compound  space group  case  functional  remark  result
Co$_2$Fe$_{0.25}$V$_{0.75}$Al  Fm$\bar{3}$m, #225  random solid solution  r2SCAN  -  alloy formation energy relative to the end members 8.4 meV atom⁻¹; symmetric Margules parameter W 0.179 eV per shared site; net spin magnetization 0.69 Bohr magnetons per atom; ρ$_{calc}$ 7.04 g/cc; deviation from Vegard's law, (V − V$_{Vegard}$)/V$_{Vegard}$ 0.1 %
WTe$_{1.867}$S$_{0.133}$  P6$_3$/mmc, #194  random solid solution  r2SCAN+rVV10  -  alloy formation energy relative to the end members 8.6 meV atom⁻¹; symmetric Margules parameter W 0.207 eV per shared site; ρ$_{calc}$ 9.33 g/cc; deviation from Vegard's law, (V − V$_{Vegard}$)/V$_{Vegard}$ 0.7 %
BaAgP0.733Sb0.267  P63/mmc  random alloy  r2SCAN+rVV10  -  alloy formation energy relative to the end members 16.5 meV atom⁻¹; symmetric Margules parameter W 0.253 eV per shared site; ρ$_{calc}$ 6.12 g/cc; deviation from Vegard's law, (V − V$_{Vegard}$)/V$_{Vegard}$ 0.3 %
CdSe$_{0.977}$O$_{0.023}$  P6$_3$mc, #186  random solid solution  r2SCAN+rVV10  -  alloy formation energy relative to the end members 6.3 meV atom⁻¹; symmetric Margules parameter W 0.564 eV per shared site; ρ$_{calc}$ 5.63 g/cc; deviation from Vegard's law, (V − V$_{Vegard}$)/V$_{Vegard}$ -0.1 %
InAlO$_3$  R$\bar{3}$c, #167  random solid solution  r2SCAN  -  alloy formation energy relative to the end members 103.1 meV atom⁻¹; symmetric Margules parameter W 1.031 eV per shared site; ρ$_{calc}$ 5.96 g/cc; deviation from Vegard's law, (V − V$_{Vegard}$)/V$_{Vegard}$ 0.9 %
GdTi$_{0.25}$Sc$_{0.75}$O$_3$  Pnma, #62  random solid solution  r2SCAN+U  -  alloy formation energy relative to the end members 3.3 meV atom⁻¹; symmetric Margules parameter W 0.089 eV per shared site; net spin magnetization 1.35 Bohr magnetons per atom; ρ$_{calc}$ 6.75 g/cc; deviation from Vegard's law, (V − V$_{Vegard}$)/V$_{Vegard}$ 0.0 %
Cr$_{0.5}$Ru$_{0.5}$O$_2$  P4$_2$/mnm, #136  random solid solution  r2SCAN+U  -  alloy formation energy relative to the end members -6.2 meV atom⁻¹; symmetric Margules parameter W -0.074 eV per shared site; net spin magnetization 0.27 Bohr magnetons per atom; ρ$_{calc}$ 5.93 g/cc; deviation from Vegard's law, (V − V$_{Vegard}$)/V$_{Vegard}$ 1.6 %
Hf0.35Zr0.65Se3  P21/m  random alloy  r2SCAN+rVV10  -  alloy formation energy relative to the end members 0.0 meV atom⁻¹; symmetric Margules parameter W 0.001 eV per shared site; ρ$_{calc}$ 6.22 g/cc; deviation from Vegard's law, (V − V$_{Vegard}$)/V$_{Vegard}$ 0.1 %
Cu$_2$HgSiSeS$_3$  Pmn2$_1$, #31  random solid solution  r2SCAN  -  alloy formation energy relative to the end members 5.2 meV atom⁻¹; symmetric Margules parameter W 0.055 eV per shared site; ρ$_{calc}$ 5.51 g/cc; deviation from Vegard's law, (V − V$_{Vegard}$)/V$_{Vegard}$ 0.0 %
Ca0.75Ba0.25F2  Pnma  random alloy  r2SCAN  -  alloy formation energy relative to the end members 33.9 meV atom⁻¹; symmetric Margules parameter W 0.542 eV per shared site; ρ$_{calc}$ 4.10 g/cc; deviation from Vegard's law, (V − V$_{Vegard}$)/V$_{Vegard}$ 2.1 %
Mg$_{1.476}$Ni$_{0.524}$Si  Fm$\bar{3}$m, #225  random solid solution  r2SCAN  The cell didn't keep the structure that is given, since its atoms moved up to 1.8 Å from their sites, so its values are those of a distorted form  alloy formation energy relative to the end members 133.6 meV atom⁻¹; symmetric Margules parameter W 1.037 eV per shared site; ρ$_{calc}$ 2.85 g/cc; deviation from Vegard's law, (V − V$_{Vegard}$)/V$_{Vegard}$ -0.4 %
Gd$_2$Sn$_{1.5}$Ru$_{0.5}$O$_7$  Fd$\bar{3}$m, #227  random solid solution  r2SCAN  -  alloy formation energy relative to the end members 7.9 meV atom⁻¹; symmetric Margules parameter W 0.231 eV per shared site; ρ$_{calc}$ 7.69 g/cc; deviation from Vegard's law, (V − V$_{Vegard}$)/V$_{Vegard}$ 0.1 %